First-principles data

Formula & System & Theory & Remark & out-of-plane IR intensity per cell [km/mol] \\
\hline
α-cristobalite SiO₂(101) slab bearing 4.9 single silanols (≡Si-OH) per square nanometer of surface & band of the antisymmetric C-H stretch of CH3 bonded to N (the higher in wavenumber of 2 such; 9 modes per cell) at the reacting site after the step Zn-O-H* + Hf(NMe2)4 → Zn-O-Hf(NMe2)3* + HNMe2 (earlier: ZnMe2 binds at O-H and loses Me as CH4, then H2O replaces the grafted group's Me with OH, releasing CH4), 1.6 nm² cell & PBEsol & not checked against measurements; the product may have lower forms & 48 \\
(2×1) reconstruction of clean Si(001) & band of the antisymmetric Si-C stretch of C bonded to four Si (mixed with the rock of SiH3 bonded to Si; rock of SiH2 bonded to C and Si; the lower in wavenumber of 2 such; one mode per cell) at the reacting site after the step Si2H6(g) → Si2H5* + H* (at the two atoms of one dimer (bare Si and bare C)), 2.4 nm² cell & rev-vdW-DF2 & not checked against measurements; the product may have lower forms; less sure, as it couples to atoms that were held & 0.0 \\
β-Si3N4(0001) with 6.0 NH2 and 6.0 NH per nm² & band of the symmetric Si-C stretch of CH3 bonded to Si (mixed with the symmetric Si-N stretch of NH bonded to two Si; 2 modes per cell) at the reacting site after the step N-H* + SiMe3(NMe2) → N-SiMe2(NMe2)* + CH4, 1.5 nm² cell & rev-vdW-DF2 & not checked against measurements; the product may have lower forms & 3.9 \\